crystal; case; theory; DD-RSH-CAM formation energy of H_i⁺ at the VBM referenced to H₂ gas [eV]
tetradymite-type Bi₂Te₂Se; Hᵢ defect; the study of a defect in DD-RSH-CAM (with r²SCAN+rVV10's lattice and size correction); 1.13